Simulation summary

formula  case  functional  remark  binding energy (positive if bound) relative to 2 separate atoms of interstitial H 8.6 Å into the Si0.25Ge0.75 (Fermi level at the VBM of Si0.25Ge0.75) [eV]  binding energy (positive if bound) relative to 2 separate atoms of interstitial H 8.6 Å into the Si0.25Ge0.75 (Fermi level at mid-gap of Si0.25Ge0.75) [eV]  binding energy (positive if bound) relative to 2 separate atoms of interstitial H 8.6 Å into the Si0.25Ge0.75 (Fermi level at the CBM of Si0.25Ge0.75) [eV]
a regular Si-Si bond with added 2 H near the interface of SiO2 on relaxed Si0.25Ge0.75(001)  0.7 Å into the Si0.25Ge0.75 from interface 2  HSE06 hybrid DFT  one site in one model; not checked against measurements  2.33  2.90  2.06